According to LAK, a neutral O interstitial in MgSi2 (space group R-3m) (48-atom cell, Mg-rich) (remark: doubtful: it includes the strain energy of another functional's geometry) has a defect formation energy of -4.65 eV.

At the PET-MAD-S 1.6 (machine-learned potential) level, a neutral Cu vacancy (6-fold site) in LuCu5 (space group F-43m) (24-atom cell, Cu-rich) shows a defect formation energy of 1.09 eV.

At the PBE level, a neutral Si vacancy (next to 1 Nb and 3 Te) in ScSi2NbTe8 (space group Cm) (36-atom cell, from the pure elements) (remark: doubtful: it includes the strain energy of another functional's geometry) shows a defect formation energy of 1.18 eV.

According to PET-OMat-S (machine-learned potential), neutral antisite In on the Ga sublattice (In$_\text{Ga}$) (site 2 of 2) in AlGa$_{2}$InO$_{6}$ (space group R3, no. 146) (40-atom cell, from the pure elements) has a defect formation energy of 1.01 eV.

According to vdW-DF-cx, neutral antisite Sc on the Y sublattice (Sc$_\text{Y}$) in InN$_{4}$Sc$_{2}$Y (space group C2/m, no. 12) (32-atom cell, from the pure elements) (remark: doubtful: it includes the strain energy of another functional's geometry) has a defect formation energy of -0.20 eV.

According to rev-vdW-DF2, a neutral Be vacancy defect (Vac$_\text{Be}$) in alpha-beryllium chloride (space group Ibam, no. 72) (30-atom cell, Be-rich) has a defect formation energy of 6.25 eV.

According to LDA, a neutral Se vacancy (next to 3 Mo) in WMoSe4 (space group P-6m2) (24-atom cell, from the pure elements) (remark: doubtful: it includes the strain energy of another functional's geometry) has a defect formation energy of 3.19 eV.

At the PBEsol level, neutral antisite Hg on the Zn sublattice (Hg$_\text{Zn}$) (site 3 of 3) in Hg$_{2}$S$_{5}$Zn$_{3}$ (space group Cm, no. 8) (30-atom cell, from the pure elements) shows a defect formation energy of 1.24 eV.

At the r2SCAN level, a neutral Al vacancy defect (Vac$_\text{Al}$) (4-fold site) in Al$_{4}$O$_{8}$Sn (space group C2/m, no. 12) (26-atom cell, from the pure elements) (remark: doubtful: it includes the strain energy of another functional's geometry) shows a defect formation energy of 13.03 eV.

At the PBEsol level, a neutral tellurium-on-sulfur antisite in Cd3SSeTe (space group P3m1) (24-atom cell, chemical potentials of the pure elements) shows a defect formation energy of 0.28 eV.

At the LDA level, a neutral Te vacancy defect (Vac$_\text{Te}$) (site 1 of 4) in a sheet of BrMoTe$_{4}$ (36-atom cell, from the pure elements) shows a defect formation energy of 1.86 eV.

At the LDA level, a neutral Se-on-Te antisite in In2Ga2Se3Te (space group P1) (under +1% of biaxial strain in the (100) plane (on the ordered crystal's own axes), 32-atom cell, from the pure elements) (remark: doubtful: it includes the strain energy of another functional's geometry) shows a defect formation energy of -0.36 eV.